At the r²SCAN level, a •As≡Ga3 center near the interface of HfO₂ on GaAs(110) (1.2 Å into the GaAs from interface 2, the lower (110) face of GaAs against HfO2, total charge +1, reaction: As-H + H in a bond of the channel → bare As + H2) (remark: one path at one site in one model; the bonds that change differ from those named; the H2 is bound to the site; the end is hardly a minimum; the products have a lower arrangement; a lower spin state wasn't relaxed; not checked against measurements) shows a final-state energy relative to the isolated neutral dangling bond, gas-phase H₂ and a hole at the GaAs VBM of 0.74 eV.